PET-OMat-S (machine-learned potential) run on Cd₄Zn₂Se₃Te₃ (#8) finished: E_form = -0.55 eV per atom
AM05 run on Bi₂Ag₃Na₃ (#166) finished: E_form = -0.16 eV per atom
PET-OMat-S (machine-learned potential) run on MoReP₂ (#194) finished: E_form = -0.40 eV per atom
MACE-MPA-0 (machine-learned potential) run on Ge₅Si₁₀C (#156) finished: E_form = 0.15 eV per atom
BLYP run on Co₄TaGe₆ (#121) (remark: doubtful: it includes the strain energy of another functional's geometry) finished: E_form = 0.13 eV per atom
DFT-r2SCAN run on CrNb₃Zr₂N₆ (#156) finished: E_form = -1.31 eV per atom
AM05 run on La2NiPtGa4Al8 (I4/mmm) (remark: doubtful: it includes the strain energy of another functional's geometry) finished: E_form = -0.62 eV per atom
r2SCAN+rVV10 run on Ir₃ZrGe₂Si₂ (#6) finished: E_form = -0.44 eV per atom
DFT-r2SCAN run on CoCuAs (P4/nmm) finished: E_form = -0.06 eV per atom
vdW-DF-cx run on RhLa₂CaO₆ (#148) (remark: doubtful: it includes the strain energy of another functional's geometry) finished: E_form = -2.77 eV per atom
MS-PBEl run on TaPtSe₄ (#12) (remark: doubtful: it includes the strain energy of another functional's geometry) finished: E_form = -0.42 eV per atom
PET-OMat-S (machine-learned potential) run on Fe2Ni5Pd5 (Pmmm), Pmmm order with 33% unlike pairs finished: E_form = -0.04 eV per atom